Computed values

Formula & Symmetry & Case & Functional & Remark & Result \\
\hline
a free-standing (100) film of 6 cation layers cut from rutile (P42/mnm) TiO2 & - & 2×2 cell, with 1 × (O replaced by 2 Cl) on each face per 54 Å² cell & r2SCAN+rVV10 & not checked against measurements; the k-mesh can miss a band edge & ionisation energy (mean of both faces) 8.20 eV; χ (mean of both faces) 5.75 eV; calculated bandgap energy (counting any surface states) 2.45 eV \\
Si(100)-(2×1), with one Cl on each dimer atom & - & etch step Cl2(g) → Cl (held as an anion, near the surface but with no covalent bond to it) + Cl (on the site's own Si and its neighbour Ge), with the surface's Si-Ge parted (the first reaction of Cl2 near the Si-Ge back bond of (*Ge)2(*GeCl)SiCl; Ge in place of three of the site's Si neighbours), 1.18 nm² cell & RPBE//r2SCAN+rVV10 & r2SCAN+rVV10 missed its lab check on barriers; another bond may react more easily & E_a (from the adsorbed state) 1.10 eV; transition-state energy relative to the separated reactants 1.22 eV; reverse barrier 0.33 eV; overall energy barrier (largest rise from any state to a later one) 1.22 eV \\
the gas-phase protolysis PtClF(CO)2 + HF → PtF2(CO)2 + HCl & - & - & PW6B95-D3(BJ)//ωB97X-D3(BJ) & the same calculation in ωB97M-V missed its lab check on transition metals' reaction enthalpies & molar reaction enthalpy Δ_rH at T = 298 K 64.0 kJ/mol \\
Al7BN8 & Cm & interstitial Mo, an ordered alloy & r2SCAN & the spin is unsure; a lower state may be missing & number of unpaired electrons in the -2 charge state 2; number of unpaired electrons in the -3 charge state 3; local magnetic moment on the Mo atom in charge state +5, within its PAW sphere 0.77 μB; local magnetic moment on the Mo atom in charge state +3, within its PAW sphere 0.67 μB; local magnetic moment on the Mo atom in charge state +2, within its PAW sphere 1.25 μB; local magnetic moment on the Mo atom in charge state +1, within its PAW sphere 0.63 μB \\
Cl_O defect in a-Ga-Zn-O (Ga/Zn = 1/5) & - & at an O site originally bonded to Zn at 1.82 Å, Zn at 2.05 Å, Zn at 2.12 Å, Zn at 2.18 Å & HSE06 (relaxed in HSE06) & a learned potential made the glass; not checked against measurements; one site in one model; includes a lasting rearrangement of the glass & reaction energy E_r for occupying the vacant O site from ½Cl2 (charge state going from 0 to +1, electron chemical potential at the CBM, negative if downhill) -2.74 eV; reaction energy E_r for occupying the vacant O site from ½Cl2 (charge state going from +2 to +1, electron chemical potential at the CBM, negative if downhill) -3.28 eV \\
H3PO4-induced Si–O bond scission in Si(CH3)(OH)2–OSiH3 (low-k OSG cluster model) in water & - & 2 further explicit waters, etchant at 1 mol/L, an alternative to the lowest path found, associative path & PBE0-D3(BJ)/SMD//B3LYP-D4 & this method missed its lab check & activation free energy at 25 °C (largest rise from the reactants or any earlier minimum) 78.0 kJ/mol \\
clean (001)-oriented monoclinic HfO2 surface & - & N atom (bonded to 2 C and Hf, and to Hf of the surface; N-C 1.47 Å, N-Hf 2.29 Å, N-surface Hf 2.22 Å) of intact adsorbed HfCp(NMe2)3, coverage 0.95 per nm² & r2SCAN ΔSCF on r2SCAN+rVV10 geometries & its lab check passed, but had no case like this; the surface is metastable, as it has a lower form; partly dissociated, with a bond stretched by over 18%; a bond of the surface opens & N 1s core-level binding energy (CLBE, from the surface's pre-adsorption vacuum level, aligned to one measured peak) 403.20 eV \\
chemisorbed atomic N layer on the Mo(100) surface & - & 5.0 N atoms/nm² & rev-vdW-DF2 & this method missed its lab check on pure metals & mean adsorption energy per N atom, N taken from gaseous NH3 minus 3/2 H2, negative if exothermic -1.75 eV \\
reaction of F⁻ with the Si(SiH3)3–Br cluster model of halogen-etched Si that breaks the Si–Br bond in water & - & 3 further explicit waters, etchant at 1 mol/L, associative path & ωB97M-V/SMD//B3LYP-D4 & this method missed its lab check; the change with temperature is unreliable; rough, as its top isn't a saddle & activation free energy at 80 °C (largest rise from the reactants or any earlier minimum) 45.9 kJ/mol; log10 of the reaction rate per bond in 1/s from the Eyring equation at 80 °C with 1 M etchant 6.1 \\
beta-Ga2O3 & C2/m, No. 12 & carbon substitutional on oxygen paired with a titanium substitutional on gallium, charge +1, on the O site with 3 Ga at 1.84 to 1.94 Å and the Ga site with 6 O at 1.94 to 2.07 Å, atom: C with 1 O at 1.56 Å, 2 Ga at 1.96 to 1.97 Å and 1 Ti at 2.04 Å, part of the defect & r2SCAN ΔSCF & such values missed their lab check; less sure, as charge may have moved towards the hole & ΔE_B(C 1s) relative to C_i (q = +4) -8.03 eV; final-state component of the C 1s CLS (vs. C_i with q = +4) -1.04 eV \\
amorphous 2:1:2 indium-gallium-zinc oxide & - & Zn atom (bonded to 4 O; 2.68 Å from the defect) at an O vacancy holding one H (charge +1; as H on metal; the missing O was bonded to 1 In, 1 Ga and 1 Zn; nearest metals Ga at 1.9 Å, Zn at 2.2 Å, Zn at 2.7 Å, In at 3.0 Å and Ga at 3.7 Å) & r2SCAN & such values missed their lab check; a learned potential made the glass & C_Q (e²qQ/h) of ⁶⁷Zn 20.8 MHz; asymmetry parameter η of the electric field gradient tensor 0.67 \\
ordered In0.5Al0.5P & P-4m2, No. 115 & strontium substitutional on aluminum & HSE06 & not checked against measurements & zero-phonon energy for electron capture at a centre of charge 0 1.92 eV; lattice relaxation energy for electron capture by the 0 charge state 0.29 eV; average vibrational quantum for electron capture by a centre of charge 0 28 meV; classical barrier height E_b for radiationless electron capture at defect charge 0 2.31 eV; PL peak position for radiative electron capture by the 0 charge state 1.63 eV; photoluminescence linewidth at 300 K for recombination of a conduction-band electron with the defect in charge state 0 0.30 eV \\